[PW91] LiAl3 (I4/mmm), (100) surface, 12.1 Å film (remark: doubtful: it includes the strain energy of another functional's geometry): E_surf = 0.86 J/m^2
[DFT-PBEsol] PtPdGeSi (Pmc21), (010) surface, 12.2 Å film: E_surf = 1.74 J/m^2
[MACE-MPA-0 (machine-learned potential)] Co3La2(110) (Cmce), t_film = 8.5 Å: E_surf = 1.02 J/m^2
[DFT-PBE] CaF2(111) (Fm-3m), t_film = 9.4 Å: E_surf = 0.41 J/m^2 [experimental value: surface energy = 0.45 J/m² (fluorite, single crystal, (111) face, cleavage)]